DFT results

Calculations on Au4 Si1 in I-42m with v2-sregTM yield a DOS near EF (about ±0.2 eV) of 0.110 states/eV per atom. Calculations on N-Nb2O5 ((001)-plane biaxial strain: +2%, cell clamped out of plane) with DFT (PBEsol) yield a strain-induced change in total energy of 14.65 meV/atom and a direction-averaged in-plane stress σip (positive for tension) of 7.952 GPa. Calculations on Hf1 La3 N2 in I4/mmm with revTPSS (remark: doubtful: it includes the strain energy of another functional's geometry) yield a formation enthalpy of -0.93 eV per atom. Calculations on ordered Sn0.6Si0.1Ge0.3 in Imm2 with GFN1-xTB (tight binding) yield a V/N of 29.2 Å³ per atom.